DFT results

DFT (PBEsol) predicts that Co3Ni in R-3m, No. 166 (+1.5% biaxial strain parallel to (0001)) has a magnetic moment of 1.42 μB per atom.

HSE06 hybrid DFT predicts that LaPdIn2Si in I4mm, No. 107 (+5.4% shear, axes [001] and [100]) has a density of states within about 0.2 eV of the Fermi level of 0.223 states/eV per atom.